Computed values

When P substituting for Bi (site 6 of 6) in GaAlBi2 (P1) (1 in 12) is calculated with PBE+D3(BJ) (remark: doubtful: it includes the strain energy of another functional's geometry), the substitutional energy is -0.81 eV.
We ran vdW-DF-cx on a S substitutional on C in AlCZr2 MAX phase (substituted fraction x = 1/8) (remark: doubtful: it includes the strain energy of another functional's geometry) and found that its substitutional energy is -1.25 eV.
We ran LAK on a Bi substitutional on Zr in trigonal ordered Hf0.5Zr0.5N (P-3m1, trigonal) (substituted fraction x = 1/8) (remark: doubtful: it includes the strain energy of another functional's geometry) and found that its substitutional energy is 7.33 eV.
We ran MACE-MPA-0 (machine-learned potential) on a Nb substitutional on Ta in rhombohedral RuTa (R-3m, rhombohedral) (substituted fraction x = 1/16) and found that its substitutional energy is 0.05 eV.
We ran PBEsol on In substituting for Sn in SnSi4C5 (P3m1) (1 in 4) (remark: doubtful) and found that its substitutional energy is 0.70 eV.
We ran PBE on a Zn substitutional on Al in rhombohedral AlInO3 (R3c, rhombohedral) (substituted fraction x = 1/8) (remark: doubtful: it includes the strain energy of another functional's geometry) and found that its substitutional energy is 5.68 eV.
We ran PBE on a Sn substitutional on Al (next to 1 As and 3 P) in rhombohedral ordered AlP0.5As0.5 (R3m, rhombohedral) (substituted fraction x = 1/14) (remark: doubtful: it includes the strain energy of another functional's geometry) and found that its substitutional energy is 1.95 eV.
We ran SevenNet-0+D3(BJ) (machine-learned potential) on a Sn substitutional on Ga (next to 1 Ga and 3 Se) in rhombohedral ordered GaTe0.5Se0.5 (R3m, rhombohedral) (substituted fraction x = 1/14) and found that its substitutional energy is 0.30 eV.
We ran PBEsol on a Bi substitutional on Ge (site 3 of 5) in rhombohedral ordered Si0.5Ge0.5 (R3m, rhombohedral) (substituted fraction x = 1/20) and found that its substitutional energy is 1.48 eV.
We ran PET-OMat-S (machine-learned potential) on a Sb substitutional on Cd in rhombohedral CdPb3Te4 (R-3m, rhombohedral) (substituted fraction x = 1/4) and found that its substitutional energy is 0.49 eV.
We ran r2SCAN on a P substitutional on C in tetragonal CSi3 (P-4m2, tetragonal) (substituted fraction x = 1/8) and found that its substitutional energy is -1.03 eV.
We ran optB86b-vdW on Sn substituting for P (next to 3 Al and 1 In) in CuPt-ordered InAlP2 (R3m) (1 in 14) (remark: doubtful: it includes the strain energy of another functional's geometry) and found that its substitutional energy is 2.22 eV.